Calculated properties

formula, space group, case, functional, remark, result
HfO2 (hafnium dioxide), Pca21, "Hf monovacancy, net magnetization 0 μB (q = 0), 1 μB (q = -1)", DFT-r2SCAN, the same atoms are lower as another defect, generalised configuration coordinate offset ΔQ between the 0 and -1 charge states 6.47 amu^½ Å; maximum atomic displacement between charge states 0 and -1 1.08 angstrom
interstitial H near the interface of amorphous HfO2 on amorphous InGaZn4O7, -, "2.7 Å into the amorphous HfO2 from interface 1, bonded to 1 O at charge +1, bonded to 1 Ga + 1 Zn at charge -1", DFT-HSE06, one site in one model; one charge is only metastable; this method missed its lab check; includes rebonding, mass-weighted structural difference between the equilibrium geometries in charge states +1 and 0 10.6 amu^½ Å
Si (elemental silicon), -, "Cd in an interstitial position, net magnetization 0 μB (q = +2), 1 μB (q = +1)", DD-r2SCAN, one charge is never the lowest (negative U), generalised configuration coordinate offset ΔQ between the +2 and +1 charge states 0.29 amu^½ Å; maximum atomic displacement between charge states +2 and +1 0.01 angstrom
beta-trisilicon tetranitride, P63/m, "Fe in an interstitial position, spin state with total moment 3 μB for defect charge -1 and 2 μB for defect charge -2, metastable form of the defect at charge -1", HISS, -, generalised configuration coordinate offset ΔQ between the -1 and -2 charge states 6.58 amu^½ Å; maximum atomic displacement between charge states -1 and -2 0.81 angstrom